First-principles data

According to r2SCAN, Tl2SbBi (space group #122) has a volume of 39.3 Å³ per atom. At the r2SCAN level, InSc2Al (space group #123) shows a formation energy of -0.50 eV per atom. At the rVV10 level, GaCl2I (space group #12) (P = 4.5 GPa) (remark: without LO-TO splitting) shows a highest zone-center phonon of 397 cm⁻¹. At the r2SCAN level, Ge3Si6C (space group #8) (under uniaxial strain of -3% in the [001] direction) (remark: without LO-TO splitting) shows a highest zone-center phonon of 663 cm⁻¹. According to r²SCAN+D3(BJ), CsNO3 (space group Pmmn) (+2% biaxial strain in the (100) plane) has a static dielectric constant of 5.7. Experimentally, unstrained CsNO3 (P31) has a static permittivity of 8.3 (along c, 298 K, at 0.5 MHz). At the SCAN+rVV10 level, Heusler GaCo2Fe shows a density of states within about 0.2 eV of the Fermi level of 0.320 states/eV per atom, a mean Fermi velocity of 5.614 10⁵ m/s, a spin polarisation near the Fermi level of 21.18 % and a largest spin moment on one atom of 2.878 μB. According to GFN1-xTB (tight binding), alpha-Ga2O3 (under uniaxial strain of +4.5% in the [1-100] direction) has an energy relative to the unstrained cell of 4.968 meV/atom and a uniaxial stress, positive in tension of 2.810 GPa. At the HSE06 level, Ga5ZnSc (space group #123) (in the YZnGa5 lattice) shows a calculated band gap of 0.00 eV.